1. Co1 P1 Rh1(100) (space group P4/nmm), 19.2 Å thick film: r2SCAN average nearest-neighbor distance 2.215 Å, slab thickness between the outermost nuclei 17.56 Å, shortest nearest-neighbor distance 2.168 Å
2. Cu4 Pt3 (space group C2/m): HSE06 theoretical energy band gap 0.00 eV
3. Br4 Cr1 Li1 (space group P2/m), freestanding sheet, 1 monolayer: HSE06 orientationally averaged effective hole mass (harmonic average) 0.849 m0, maximum local spin moment 3.028 Bohr magnetons
4. Ba2 Mg6 Si3 (space group P-62m): LDA (remark: doubtful: it includes the strain energy of another functional's geometry) formation energy per atom -0.25 eV atom⁻¹
5. Ga5P3As2 (space group Imm2), (100) surface, 7.8 Å film: MACE-MPA-0+D3(BJ) (machine-learned potential) surface energy 0.91 J m⁻²
6. Ag2 Ge1 Hg1 S1 Te3 (space group Cm): HSE12 theoretical energy band gap 1.01 eV
7. 15R-SiC, Ir-on-Si substitution (site 2 of 5), 1-in-20 replacement: r2SCAN energy of substitution 4.72 eV
8. C15 Laves phase TaV2, Mn-on-vanadium substitution, 1-in-16 replacement: WC (remark: doubtful: it includes the strain energy of another functional's geometry) energy of substitution -1.09 eV